Simulation summary

mBEEF predicts that Co1 Pd1 Sn4 [P4/mmm, tetragonal] has a DOS near EF (about ±0.4 eV) of 0.361 states/eV per atom.
OFR2 gives Ga4Fe4N [I4/mmm] (remark: doubtful: it includes the strain energy of another functional's geometry) a formation energy referenced to the I4/mmm phases of Fe8N and Ga8N of 120.0 meV atom⁻¹.
PET-OMAD-S (machine-learned potential) gives Al2 Ga1 P3 [Cc, monoclinic] a ΔEf of -0.51 eV atom⁻¹.
DFT-r2SCAN predicts that the (100) face of Ba1 Co2 Ga5 [Immm, orthorhombic] (8.1 Å thick) (remark: doubtful) has a DOS near EF (about ±0.2 eV) of 0.622 states/eV per atom.
WC gives neutral V_Zn (6-fold site) in Au9 La1 Zn3 [P-1, triclinic] (26 atoms per supercell, pure elements as reference) (remark: doubtful: it includes the strain energy of another functional's geometry) an E_f of 1.40 eV.
PBE0 gives neutral V_Te (site 4 of 9) in Bi2 In1 Sb3 Te9 [P3m1, trigonal] (supercell size: 45 atoms) a calculated maximum gap around the Fermi energy of 1.003 eV and a calculated E_LUMO − E_HOMO of 1.003 eV.
SevenNet-l3i5 (machine-learned potential) gives Cd substituting for Bi in GeBi2Te4 [R-3m] (1 in 8) (remark: doubtful: it includes the strain energy of another functional's geometry) an energy of substitution of 0.08 eV.
DFT (LDA) predicts that F_O (site 2 of 5) in O2 Si1 [Cmc21, orthorhombic] (1 out of 16) has a total magnetic moment per cell of 0.925 μ_B and a highest spin magnetic moment among all atomic sites of 0.130 μ_B.
DFT-HSE06 predicts that the (010) face of Hg2 Mg1 Te3 [Imm2, orthorhombic] (13.8 Å thick) has an ionisation energy of 5.75 eV.
PET-OMAD-S (machine-learned potential) gives Al2 Ba12 Zn1 [I4/m, tetragonal] an elastic constant C44 of 10.21 GPa, a maximum zone-centre vibrational frequency of the computational cell of 172.7 cm⁻¹, a formation energy referenced to the I4/m phases of Ba4Al and Ba4Zn of 0.378 meV atom⁻¹, a Poisson's ratio (Voigt–Reuss–Hill average) of 0.196, a polycrystalline longitudinal sound velocity of 2.153 km/s and a polycrystalline shear wave velocity of 1.324 km/s.
BEEF-vdW predicts that neutral V_Ta (site 2 of 2) in C5 Ta3 Zr2 [I4/mmm, tetragonal] (supercell size: 50 atoms) has a DOS near EF (about ±0.4 eV) of 0.246 states/eV per atom.
DFT-PBEsol predicts that WPd5Cu4 [P4/mmm] has a lowest optical phonon frequency at Γ (imaginary shown as negative) of 55.15 cm⁻¹.
PET-MAD-S 1.6+D3(BJ) (machine-learned potential) predicts that Pt3 S8 Sn1 [P-3m1, trigonal] has a bulk modulus B of 49 GPa.
DFT-r2SCAN predicts that neutral V_Tl (9-fold site) in Cl5 Fe1 Tl3 [Fmmm, orthorhombic] (supercell size: 36 atoms) (remark: doubtful: this method may have relaxed the cell to another structure than the given one) has a calculated maximum gap around the Fermi energy of 1.288 eV and a calculated E_LUMO − E_HOMO of 0.000 eV.
DFT-r2SCAN gives Mg2 Ni1 O4 Zn1 [Pm, monoclinic] (remark: doubtful: the cell and its end members may not have kept one structure) a formation energy referenced to the P3m1 phases of MgZnO2 and MgNiO2 of 23.11 meV atom⁻¹.
DFT-HSE06 predicts that neutral V_Si (4-fold site) in Eu1 Rh1 Si3 [I4mm, tetragonal] (supercell size: 25 atoms) has a DOS near EF (about ±0.4 eV) of 0.349 states/eV per atom, a spin polarization around the Fermi energy of 12.26 %, a total magnetic moment per cell of 34.6 μ_B and a highest spin magnetic moment among all atomic sites of 6.858 μ_B.
DFT-r2SCAN gives Ba2CN2Br2 [C2/m] a bulk modulus B of 36 GPa.
DFT-HSE06 gives neutral V_Pd (site 4 of 4) in Ca3 Mg1 Pd8 [Cm, monoclinic] (supercell size: 36 atoms) a DOS near EF (about ±0.4 eV) of 0.355 states/eV per atom.
r2SCAN+rVV10 gives the (010) face of Be1 Te2 Zn1 [Pmc21, orthorhombic] (21.4 Å thick) an E_surf of 0.47 J/m^2.
DFT-PBEsol predicts that In_Al (8-fold site) in Al4 Ir2 Rh1 Ti1 [R-3m, rhombohedral] (1 out of 16) (remark: not the ground state) has a DOS near EF (about ±0.4 eV) of 0.618 states/eV per atom, a spin polarization around the Fermi energy of 25.66 %, a total magnetic moment per cell of 5.397 μ_B and a highest spin magnetic moment among all atomic sites of 0.908 μ_B.
optPBE-vdW gives a 2D sheet of Cl1 H1 Lu1 [R-3m, rhombohedral] (2-layer-thick film) an energy of cleavage of 0.29 J/m^2.
DFT-HSE06 gives Al substituting for Si in Li2SiO3 [Cmc21] (1 in 6) a calculated maximum gap around the Fermi energy of 5.509 eV, a calculated E_LUMO − E_HOMO of 1.536 eV, a total magnetic moment per cell of 1 μ_B and a highest spin magnetic moment among all atomic sites of 0.402 μ_B.
CAM-B3LYP predicts that Al_Ga (site 1 of 3) in ordered In0.625Ga0.375P [R3m, rhombohedral] (doped with 11.1% aluminum) (remark: doubtful: the cell isn't fully relaxed) has a calculated maximum gap around the Fermi energy of 3.904 eV and a calculated E_LUMO − E_HOMO of 3.904 eV.
PBEsol+DMFT predicts that Co1 Ru4 [R-3m, rhombohedral] has a maximum dynamically screened moment of a d shell in the paramagnetic state of 0.539 μ_B, a maximum equal-time d-shell moment of 1.610 μ_B and a quasiparticle mass renormalization of 1.429.